Calculated properties

Crystal & Space group & Case & Functional & Remark & ΔE_f [eV/atom] \\
\hline
Sn2GeN & P63/mmc & - & LDA & doubtful: it includes the strain energy of another functional's geometry & 0.2 \\
Nb2W2CN2 & P1 & - & r2SCAN+SOC & doubtful: it includes the strain energy of another functional's geometry & -0.5 \\
tin silicide SnSi2 & Pm & - & PET-MAD-S 1.6 (machine-learned potential) & - & 0.1 \\
cesium rubidium copper fluoride CsRbCu2F6 & I422 & - & LDA & doubtful: it relaxed to a cell whose proportions differ from the given one's by over 8% & -2.5 \\
Mn2HgS2Te & I-4m2 & - & r2SCAN & not the ground state & -0.6 \\
HfMoNb & I4mm & - & PET-OMAD-S (machine-learned potential) & - & -0.1 \\
Sn2Zr2O & P4/mmm & - & SevenNet-0 (machine-learned potential) & - & -1.1 \\
SnPtSSe3 & Cm & - & LAK & doubtful: it includes the strain energy of another functional's geometry & -0.4 \\
C2CdN2Se2 & P21/c & - & HSE06+D3(BJ) & - & 0.3 \\
Ta2HfS2Se4 & P3m1 & - & rev-vdW-DF2 & - & -1.0 \\
Lu2SbO2 & I4/mmm & - & HSE06 & - & -2.8 \\
Sr2RhCoSi2 & P-4m2 & - & PET-OMat-S (machine-learned potential) & - & -0.6 \\
Ag-Zn compound Ag9Zn & Pmmm & - & LDA & doubtful: it includes the strain energy of another functional's geometry & 0.0 \\
iron selenide Fe3Se2 & Cmcm & - & PET-OMat-S (machine-learned potential) & - & 0.0 \\
Eu2InBi5 & I4/mmm & - & HSE06 & not the ground state & -0.5 \\
lanthanum palladium oxide La3Pd2O7 & I4/mmm & - & r2SCAN & - & -2.4 \\
CaLa2GeO6 & R-3 & - & RPA@r2SCAN & - & -3.1 \\
Pd-Au-Cu-Sn compound Pd4AuCuSn4 & Pm & - & LDA & doubtful: it includes the strain energy of another functional's geometry & -0.4 \\
beryllium copper gallium selenide BeCuGaSe3 & Cm & Cm order with 57% unlike pairs & r2SCAN & - & -0.6 \\
Tl2ZnSnSe4 & I-42m & - & SevenNet-0 (machine-learned potential) & - & -0.5 \\
MgAg2SnTe3Se & Amm2 & Cm order with 42% unlike pairs & PBEsol & - & -0.3 \\
K3AsS4 & I-42m & - & r2SCAN & - & -0.9 \\
Li-Lu-Ni-Sn compound LiLuNiSn & F-43m & - & HSE06 & - & -0.6 \\
magnesium cadmium mercury telluride Mg2CdHgTe4 & I-4 & - & HSE06 & - & -0.7 \\